KBiTc2O6 [Pmn21], (201) surface; r²SCAN+rVV10 (remark: may be polar); surface energy 1.40 J/m²
TaW4C5 [R3m, rhombohedral], (10-11) facet; DFT (r2SCAN); surface energy 3.31 J/m²
Na3CdBiO [Cmcm, orthorhombic], (001) facet; r²SCAN+rVV10; surface energy 0.50 J/m²
U5Co3Ni [P3m1], (0001) surface; DFT (r2SCAN); surface energy 1.50 J/m²
BaLaFe4As4 [P4/mmm, tetragonal], (103) facet; DFT (r2SCAN); surface energy 0.71 J/m²
Li8Zn2Ni6O15 [I4/mmm, tetragonal], (110) facet; DFT (r2SCAN); surface energy 1.35 J/m²
NaBaGeTaO6 [F-43m, cubic], (210) facet; DFT (r2SCAN); surface energy 1.18 J/m²
TiO2 [P42/n], (102) surface; DFT (r2SCAN); surface energy 0.86 J/m²; vs experiment: TiO2 (rutile, P42/mnm): mean surface energy 2.2 J/m² (calorimetry)